DFT results

At the r2SCAN level, Ti<sub>3</sub>CoNi<sub>2</sub>Pt<sub>6</sub> (space group P4/mmm) shows a density of 14.80 g/cm³, an energy above the convex hull of competing phases of -1 meV atom⁻¹, an E<sub>coh</sub> per atom of 5.98 eV atom⁻¹ and a density of states at the Fermi level of 0.15 per eV per atom.

At the r2SCAN level, Zr2Ir (space group I4/mcm) shows an average volume per atom of 20 A^3/atom.